First-principles data

| crystal | space group | method | mixing energy relative to Mg4Hf4Cu3AgIn4 and Mg4Zr4Cu3AgIn4 in the P-43m structure [meV per atom] |
|---|---|---|---|
| In4AgCu3Zr2Hf2Mg4 | Cmm2, #35 | DFT (PBEsol) | -1.82 |